compound & space group & system & method & result \\
\hline
Mg2Sn2As3P & C2 & holes & HSE06+SOC & highest power factor normalised by the relaxation time at 300 K with a Seebeck coefficient of magnitude no less than 100 microvolts per K 7.6 ×10¹⁰ W/(m K² s); highest power factor normalised by the relaxation time at 600 K with a Seebeck coefficient of magnitude no less than 100 microvolts per K 31 ×10¹⁰ W/(m K² s) \\
Cr$_{2}$TiO$_{4}$ & #141 & absolute temperature 600 K & r2SCAN+U & lattice contribution to the thermal conductivity 4.1 W/(m K); k$_{L}$ (no isotope scattering) 4.1 W/(m K); lattice contribution to the thermal conductivity with 100 nm grains 3.6 W/(m K); lattice thermal diffusivity α$_{L}$ 1.3 mm²/s; isochoric volumetric heat capacity 3.11 MJ/(m³ K); heat-capacity-weighted phonon–phonon linewidth in per cent of frequency 4.3 \\
TlCu(SO$_{4}$)(OH) & #11 & - & r2SCAN+rVV10 & shortest H–O bond length 0.97 angstrom; shortest S–O bond length 1.47 angstrom; shortest Cu–O bond length 1.89 angstrom; shortest Tl–O bond length 2.57 angstrom \\
cubic antiperovskite Ca$_{3}$PN & - & hole carriers & r2SCAN+SOC & Seebeck coefficient S at T = 900 K and doping concentration 1e+18 cm⁻³ 617 μV K⁻¹; Seebeck coefficient S at T = 900 K and doping concentration 1e+19 cm⁻³ 428 μV K⁻¹; Seebeck coefficient S at T = 900 K and doping concentration 1e+20 cm⁻³ 237 μV K⁻¹; Seebeck coefficient S at T = 900 K and doping concentration 1e+21 cm⁻³ 91 μV K⁻¹ \\